{"compound": "Ba2NH", "space_group": "R-3m", "system": "self-trapped electron", "method": "DFT (r2SCAN)", "remark": "no self-trapped carrier was found", "energy gain upon self-trapping [eV]": 0.00}